Computed values

DD-PBE0 on HSE06 geometries predicts that Ca on Ga's site next to Fe on Ga's site in β-Ga2O3 (C2/m) (charge +1, spin 3/2, on the Ga site with 6 O at a mean 2.00 Å and the Ga site with 6 O at a mean 2.00 Å, about C1 symmetry, nucleus: O with 1 Fe at 1.74 Å, 1 Ga at 1.92 Å and 1 Ca at 2.28 Å, 1.74 Å from the atom with the most spin) (remark: the ground state is unsure) has an isotropic ¹⁷O HFCC of -11.8 MHz, an anisotropic ¹⁷O hyperfine coupling constant b (A∥ = a + 2b) of 10.4 MHz, a ¹⁷O quadrupolar coupling constant CQ of -7.12 MHz and a net spin within the atom's Voronoi cell of 0.197 electrons.